Simulation summary

- amorphous In-Ga-Zn oxide (In:Ga:Zn = 3:1:2), O atom (bonded to 3 In and 1 Zn; 3.17 Å from the defect) at an O vacancy holding one H (charge +1; as H on metal; the missing O was bonded to 1 In and 2 Zn; nearest metals Zn at 1.9 Å, Zn at 2.0 Å, In at 2.1 Å, In at 3.3 Å and Ga at 3.4 Å): LAK on r2SCAN geometries (remark: such values missed their lab check; a learned potential made the glass) ¹⁷O quadrupolar coupling constant C_Q 2.13 MHz